Simulation summary

Task: estimate the DFT-r2SCAN result for Ru₈B₃ [P6₃/mmc].
Answer: volumetric mass density 10.67 g cm⁻³, E_hull (compound itself excluded from the hull) 118 meV per atom, energy of cohesion 6.34 eV per atom and density of states at the Fermi level 0.60 per eV per atom

Task: estimate the DFT-r2SCAN result for Y₇H₂O₇F₅ [R3].
Answer: volumetric mass density 5.04 g cm⁻³, E_hull (compound itself excluded from the hull) 22 meV per atom and energy of cohesion 6.44 eV per atom